DFT results

According to DFT-LDA, InGaSeTe in P4₂/mcm (remark: doubtful: it includes the strain energy of another functional's geometry) has an energy per atom referenced to the Ima2 atomic arrangement of 1.627 meV per atom.